Simulation summary

Within r2SCAN, Sc3Co4Pd2In3 (#139) is found to have a bulk modulus B0 of 115 GPa.
MnZn2Ga2P4 (#113) was studied in r2SCAN+rVV10, where its formation energy per atom equals -0.40 eV atom⁻¹.
Within AMSET (on r2SCAN's bands), Bi2Mg9Te6 (#5) (light: 520, lifetime: 1, gap: HSE06, bands: semilocal) is found to have an electron mobility μn in the solar cell of 200.0 cm² V⁻¹ s⁻¹ and a hole mobility in the cell of 23.6 cm² V⁻¹ s⁻¹.
LiScGeS4 (Cmcm) was studied in G0W0@r2SCAN, before the exciton, where its theoretical fundamental gap from G0W0 without electron–hole interaction equals 1.31 eV.
Within PBEsol, the (310) surface of Re3Co (Pm-3n) (no spin) is found to have a surface formation energy of 3.54 J m-2.
Within r2SCAN+U, CuCrTiO4 (P4122) is found to have a crystallographic density Dx of 5.10 g/cm³ and an energy relative to competing phases of 85 meV per atom.
Within HSE06, SiTe2 (Ibam) is found to have a theoretical direct band gap of 1.15 eV.
The (100) surface plane of ordered Mg0.5Zn0.5Se (#122) was studied in r2SCAN, where its surface formation energy equals 0.67 J m-2.
MnAl2Te4 (#164) was studied in r2SCAN+rVV10, where its crystallographic density Dx equals 4.83 g/cm³, its energy relative to competing phases equals 29 meV per atom and its E_coh per atom equals 3.52 eV atom⁻¹.
Within r2SCAN, Sc2ZrO5 (#36) is found to have a magnetic moment of 0.00 μB/atom.
Sr2Sn2Te (#166) was studied in r2SCAN, where its bulk modulus B0 equals 37 GPa.
Within r2SCAN, SrCu3SbO5 (#1) is found to have a magnetic moment of 0.00 μB/atom.
Mg3MnScN4 (#8) was studied in r2SCAN, where its maximum local magnetic moment equals 3.25 μ_B, its volume magnetization μ0M equals 0.00 T and its FM stabilisation energy against the most favourable competing order equals -35 meV per magnetic atom.
Within r2SCAN+rVV10, Zn2Sb2S5 (#194) is found to have an average volume per atom of 22.6 A^3/atom.
BaCoO2 (#5) was studied in HSE06, where its theoretical electronic band gap equals 2.19 eV.
Fe18C5 (P312) was studied in r2SCAN, where its average volume per atom equals 10.5 A^3/atom.